When melilite-type Ba2CoSi2O7(100) (O termination above Ba) is calculated with r2SCAN+U, the lowest empty surface level below the bottom of the conduction band is 0.98 eV and the isotropic surface stress f (tensile positive) is 0.8 N/m.
We ran r2SCAN+U on F4 Fe1 Mg1(100) in Cmmm, orthorhombic (F termination above MgFeF2) and found that its lowest empty surface level below the bottom of the conduction band is 1.01 eV and its isotropic surface stress f (tensile positive) is 0.8 N/m.
We ran r2SCAN on Al1 O3 Rh1(10-10) in P6_3/mmc, hexagonal (AlO2 termination above Rh2O2) and found that its lowest empty surface level below the bottom of the conduction band is 1.13 eV and its isotropic surface stress f (tensile positive) is 0.8 N/m.
When Li1 O6 Sb1 Sr3(01-12) in R-3c, rhombohedral (a half layer of LiSr termination above O) is calculated with r2SCAN, the lowest empty surface level below the bottom of the conduction band is 1.15 eV and the isotropic surface stress f (tensile positive) is 0.4 N/m.
When As1 P1 Si1 Zn1(010) in Cc, monoclinic (SiP termination above ZnAs) is calculated with r2SCAN, the lowest empty surface level below the bottom of the conduction band is 0.58 eV and the isotropic surface stress f (tensile positive) is 0.8 N/m.
When 3R-CuScO2(01-15) (a half layer of Cu termination above ScO2) is calculated with r2SCAN, the lowest empty surface level below the bottom of the conduction band is 0.71 eV and the isotropic surface stress f (tensile positive) is 0.8 N/m.
When the (11-1) surface of Ag2ZnMnO4 in P2/m (ending in O over O and Ag2ZnMn) is calculated with r2SCAN+U, the lowest empty surface level below the bottom of the conduction band is 0.29 eV and the isotropic surface stress f (tensile positive) is 0.9 N/m.
We ran r2SCAN+rVV10 on Ba3 P3 Sn1(100) in P2_1/c, monoclinic (a half layer of Ba termination above P) and found that its lowest empty surface level below the bottom of the conduction band is 0.19 eV and its isotropic surface stress f (tensile positive) is 0.8 N/m.
When Ba1 Cu2 Ge2 O7(100) in Pnma, orthorhombic (O termination above BaGe2, 2 O and 4 O) is calculated with r2SCAN, the lowest empty surface level below the bottom of the conduction band is 0.14 eV and the isotropic surface stress f (tensile positive) is 0.9 N/m.
When As2 Cd1 Sr2(100) in Cmc2_1, orthorhombic (As2 Cd1 Sr2 termination above As2 Cd1 Sr2) is calculated with r2SCAN+rVV10, the lowest empty surface level below the bottom of the conduction band is 0.14 eV and the isotropic surface stress f (tensile positive) is 0.0 N/m.
We ran r2SCAN+U on Mo1 O6 Sn2(101) in P4_2/mnm, tetragonal (O termination above Sn, O, O and Mo) and found that its lowest empty surface level below the bottom of the conduction band is 0.36 eV and its isotropic surface stress f (tensile positive) is 0.7 N/m.
We ran r2SCAN on the (011) surface of wolframite-type ScTaO4 in P2/c (ending in O over Sc) and found that its lowest empty surface level below the bottom of the conduction band is 0.13 eV and its isotropic surface stress f (tensile positive) is 0.8 N/m.
We ran r2SCAN on B2 Ba1 H11 N1(100) in Pnma, orthorhombic (2 H (out of H2B) termination above B (out of H2B) and H) and found that its lowest empty surface level below the bottom of the conduction band is 0.20 eV and its isotropic surface stress f (tensile positive) is 0.1 N/m.
When Cu1 P3 Si2(010) in Cc, monoclinic (CuSiP2 termination above Si2P2) is calculated with r2SCAN, the lowest empty surface level below the bottom of the conduction band is 0.43 eV and the isotropic surface stress f (tensile positive) is -0.4 N/m.
When Fe2 O5 Ti1(110) in Cmcm, orthorhombic (2 O termination above O) is calculated with r2SCAN+U, the lowest empty surface level below the bottom of the conduction band is 0.21 eV and the isotropic surface stress f (tensile positive) is 1.9 N/m.
We ran r2SCAN on the (110) surface of BiInO3 in Pna21 (ending in half a plane of Bi over half a plane of O, half a plane of Bi and 2 O) and found that its lowest empty surface level below the bottom of the conduction band is 0.43 eV and its isotropic surface stress f (tensile positive) is 1.2 N/m.